Simulation summary

r2SCAN gives Ge diffusion along the Σ5 (310)[001] symmetric tilt grain boundary in fcc Au (remark: this method missed its lab check) a ΔE<sub>sub</sub> of Ge relative to the most stable Ge state there of 0.00 eV and a substitutional germanium–gold vacancy pair energy relative to the most stable germanium state there of 0.24 eV.